| crystal | symmetry | case | functional | remark | VBM depth below vacuum [eV] |
|---|---|---|---|---|---|
| FO₃PSn | P2₁/c | 2D sheet, 2-layer stack | DFT (LDA) | - | 6.76 |
| (1 0 0) Ag₂BGaS₄ surface | I4̄ | 5.5-Å-thick slab | HISS | - | 6.21 |
| Ga3PAs2 | C2221 | (110) surface, 10.6 Å film | DFT-HSE06 | - | 5.28 |
| (0 1 0) sigma-Ni₂O₇P₂ surface | P2₁/c | 4.9-Å-thick slab | DFT-r2SCAN | not the ground state | 7.08 |
| (1 1 0) BInN₂ surface | I4̄2d | 7.9-Å-thick slab | MGGAC | - | 5.21 |
| (0 1 0) O₄RhSb surface | P2₁/c | 6.9-Å-thick slab | DFT-r2SCAN | doubtful: this method may have relaxed the cell to another structure than the given one | 6.67 |
| Fr-Na-Bi compound FrNa₂Bi | Pmmn | (0 1 0) surface plane, 7.6-Å-thick slab | DFT-HSE06 | doubtful: this k-mesh is coarse for a metal | 2.90 |
| PbCd2Se3 | C2/c | (010) surface, 18.5 Å film | DFT (LDA) | - | 4.76 |
| CsZnAs (cesium zinc arsenide) | C2/m | (0 1 0) surface plane, 6.3-Å-thick slab | DFT-r2SCAN | - | 3.64 |
| (1 1 0) vacancy-ordered double perovskite Cl₆Cs₂Zr surface | - | 14.6-Å-thick slab | DFT (LDA) | - | 7.21 |
| In₄AlSb₅ (indium aluminum antimonide) | I4̄m2 | (1 0 0) surface plane, 9.1-Å-thick slab | DFT-HSE06 | - | 4.97 |
| Ge₂O₃ | R3̄ | 2D sheet, 1L nanosheet | r2SCAN+rVV10 | - | 6.29 |